Within PBE, the (010) facet of Co-Fe compound CoFe (Cmmm) (t_film = 4.0 Å) is found to have a density of states within about 0.2 eV of the Fermi energy of 0.871 states/eV per atom, a spin polarisation near the Fermi level of -66.42 % and a highest spin moment of any atom of 2.754 μ_B.
The (100) facet of HfCoNiSi₂ (hafnium cobalt nickel silicide) (I-4m2) (t_film = 3.7 Å) was studied in PBE, where its density of states within about 0.2 eV of the Fermi energy equals 0.626 states/eV per atom.
Within PBEsol, the (110) facet of VTaC₂ (vanadium tantalum carbide) (P4/mmm) (t_film = 8.7 Å) is found to have a density of states within about 0.2 eV of the Fermi energy of 0.572 states/eV per atom.
Within r2SCAN, the (11-20) GaSbP₆ surface (R3m) (t_film = 18.2 Å) is found to have a density of states within about 0.2 eV of the Fermi energy of 0.189 states/eV per atom.
Within LDA, the (001) facet of In-Bi compound InBi (P4/nmm) (t_film = 19.6 Å) (remark: doubtful) is found to have a density of states within about 0.2 eV of the Fermi energy of 0.350 states/eV per atom.
Within PBE, Pt₂B (platinum boride) (P6₃/mmc) is found to have a density of states within about 0.2 eV of the Fermi energy of 0.576 states/eV per atom.
The (111) surface of L12 MnPt3 (Pm-3m) (4.5 Å film) was studied in PW91, where its density of states within about 0.2 eV of the Fermi energy equals 1.017 states/eV per atom, its spin polarisation near the Fermi level equals -2.71 % and its highest spin moment of any atom equals 4.092 μ_B.
the (001) alpha-MoSi₂ surface (I4/mmm) (t_film = 3.9 Å) was studied in vdW-DF-cx, where its density of states within about 0.2 eV of the Fermi energy equals 1.266 states/eV per atom.
A (001) film of TiSi₂ (titanium silicide) (approximately 7 Å thick) was studied in WC, where its density of states within about 0.2 eV of the Fermi energy equals 0.457 states/eV per atom.
PtHfSe₃Te (Pm) was studied in LDA, where its density of states within about 0.2 eV of the Fermi energy equals 0.186 states/eV per atom.
The (110) surface of Cu (Fm-3m) (3.8 Å film) was studied in PBE (remark: doubtful), where its density of states within about 0.2 eV of the Fermi energy equals 0.345 states/eV per atom.
The (001) surface of rock-salt HfN (Fm-3m) (9.0 Å film) was studied in PBEsol, where its density of states within about 0.2 eV of the Fermi energy equals 0.426 states/eV per atom.
Within optB86b-vdW, the (110) surface of NiCuAl2 (P4/mmm) (6.2 Å film) is found to have a density of states within about 0.2 eV of the Fermi energy of 0.430 states/eV per atom.
the (111) fcc In surface (t_film = 8.3 Å) was studied in PBE (remark: doubtful), where its density of states within about 0.2 eV of the Fermi energy equals 0.602 states/eV per atom.
Within r2SCAN, the (11-20) MoSiC₂ surface (P3m1) (t_film = 7.7 Å) is found to have a density of states within about 0.2 eV of the Fermi energy of 0.454 states/eV per atom.
Within PBEsol, the (010) surface of NiAl3 (Pnma) (11.0 Å film) is found to have a density of states within about 0.2 eV of the Fermi energy of 0.349 states/eV per atom.
Within LDA, the (001) surface of MnP-type PtGe (Pnma) (6.0 Å film) is found to have a density of states within about 0.2 eV of the Fermi energy of 0.439 states/eV per atom.
Within LDA, the (11-20) facet of CdNiO₂ (cadmium nickel oxide) (P3m1) (t_film = 9.8 Å) is found to have a density of states within about 0.2 eV of the Fermi energy of 0.626 states/eV per atom, a spin polarisation near the Fermi level of -59.00 % and a highest spin moment of any atom of 1.375 μ_B.
A sheet of MoReS4 (Pmma) (1 layer) was studied in LDA, where its density of states within about 0.2 eV of the Fermi energy equals 0.508 states/eV per atom.
TiSi (Fm-3m) was studied in rev-vdW-DF2, where its density of states within about 0.2 eV of the Fermi energy equals 0.294 states/eV per atom and its Fermi velocity averaged over the Fermi surface equals 3.484 10⁵ m/s.
Within PBE, the (10-10) facet of Au-Cu-Sn compound AuCu₃Sn₄ (P-3m1) (t_film = 3.6 Å) (remark: doubtful) is found to have a density of states within about 0.2 eV of the Fermi energy of 0.446 states/eV per atom.
NiAgCu2Al2 (P4mm) was studied in AM05, where its density of states within about 0.2 eV of the Fermi energy equals 0.312 states/eV per atom.
Within r2SCAN, α-Bi2Pd (C2/m) is found to have a density of states within about 0.2 eV of the Fermi energy of 0.345 states/eV per atom.
The (001) surface of HfMoSi (Pnma) (16.3 Å film) was studied in PBE, where its density of states within about 0.2 eV of the Fermi energy equals 0.512 states/eV per atom.